DFT results

Formula, Symmetry, Case, Method, Remark, Result
ordered Na0.5Li0.5GeTaO5, C2, -, GGA-PBEsol, -, density 5.800 g/cm³; mean distance to the nearest neighbour 1.854 Å; lattice constant a 6.618 Å; lattice constant b 8.978 Å; lattice constant c 7.383 Å; β of the conventional cell 114.5 °
ordered Zr0.5Ti0.5TeSe, -, two-dimensional structure, r2SCAN+SOC, -, work function 5.12 eV
BiSbI6, R-3, -, AM05, doubtful: it includes the strain energy of another functional's geometry, energy of mixing from BiI3 and SbI3 in the R-3 structure 0.423 meV/atom
Sb2SSeTe, R3m, "sheet, 1 layer", HSE03, -, calculated band gap 1.21 eV